## tetragonal Ag8Rh (I4/mmm)
GGA-PBEsol results
remark: without LO-TO splitting
maximum zone-center phonon frequency (no LO-TO splitting): 171 1/cm

## MgCdZnSe3 (P3m1), (11-20) surface, 10.4 Å film
HISS results
computed E_gap: 3.09 eV

## Ca6VS7O (I4mm)
HSE results
total magnetic moment per atom: 0.07 Bohr magnetons per atom

## tetragonal SnTi8 (I4/mmm), v(Ti)× defect (next to 2 Sn and 10 Ti), 27-atom cell, Ti-rich
GGA-PBEsol results
E_form: 1.90 eV